Calculated properties

In2GaP2Sb (P3m1)
functional: HSE
elastic Debye temperature: 276.7 K

Zr$_{2}$Sn (Cmmm)
functional: GGA-PBEsol
bulk modulus: 111 GPa

HfZr$_{2}$VN$_{4}$ (Pmmm)
functional: SevenNet-l3i5 (machine-learned potential)
shear modulus (Hill average): 104.7 GPa
Young's modulus (Hill average): 274.2 GPa
Poisson's ratio (Hill average): 0.310
longitudinal speed of sound in a polycrystal: 6.688 km/s
transverse speed of sound in a polycrystal: 3.509 km/s
elastic Debye temperature: 518.7 K

In3Al3P2Sb4 (P3m1)
functional: HSE
calculated smallest direct gap: 0.151 eV
shear modulus (Hill average): 30.27 GPa
Young's modulus (Hill average): 77.08 GPa
elastic constant C11: 99.40 GPa
elastic constant C12: 39.44 GPa
elastic constant C13: 28.00 GPa

In2Al2P3As (R3m), +2% uniaxial strain along [0001]
functional: r²SCAN
lattice constant a: 4.034 Å
lattice constant c: 40.70 Å
density: 3.921 g/cm³
mean distance to the nearest neighbour: 2.457 Å
shortest distance from In to its first shell of neighbours: 2.524 Å
longest distance from In to its first shell of neighbours: 2.591 Å

Cd2Hg2Se3S (C2)
functional: MACE-MPA-0+D3(BJ) (machine-learned potential)
bulk modulus: 46 GPa

GeSi$_{5}$ (Imm2)
functional: r²SCAN
calculated band gap: 0.75 eV

Rh$_{2}$PdAl$_{3}$ (P4/mmm)
functional: PET-OMAD-S (machine-learned potential)
remark: without LO-TO splitting
highest zone-center phonon frequency: 354 cm-1

ordered HgSe$_{0.5}$Te$_{0.5}$ (R3m)
functional: r2SCAN+rVV10
remark: doubtful
volume: 25.9 Å³/atom

Mg$_{5}$ZnO$_{6}$ (P$\bar{6}$m2), +1% (11$\bar{2}$0) biaxial strain
functional: HSE
calculated smallest direct gap: 4.528 eV

ordered Hf$_{1.5}$Ti$_{0.5}$Pd (P4mm), -2.4% biaxial strain parallel to (001), zero out-of-plane strain
functional: r²SCAN
calculated band gap: 0.00 eV

BaLaAgS$_{3}$ (Cmcm)
functional: SevenNet-l3i5 (machine-learned potential)
formation energy: -1.70 eV/atom

MgBi2O4 (C2/m)
functional: GGA-PBEsol
lowest optical phonon at the zone centre (negative if imaginary): 62.80 cm⁻¹
mean electronic relative permittivity: 5.416
long-wavelength refractive index (mean over directions): 2.327

tau-MnAl (P4/mmm), -0.5% uniaxial strain along [100]
functional: BEEF-vdW
remark: without LO-TO splitting
highest zone-center phonon frequency: 330 cm-1

Li3PSe4 (P-43m)
functional: GGA-PBEsol
formation energy: -0.75 eV/atom

half-Heusler MgPtSn
functional: GGA-PBEsol
volume: 20.6 Å³/atom